Simulation summary

H at the Σ7 [-111] symmetric tilt boundary with a (321) boundary plane in bcc W, replacing the most tightly squeezed tungsten atom, one solute atom for every 0.94 nm² by DFT (r2SCAN) (remark: this method missed its lab check; the solute relaxes over 1 Å off that site) → E_seg relative to an interstitial site in bulk W (negative if bound) 0.84 eV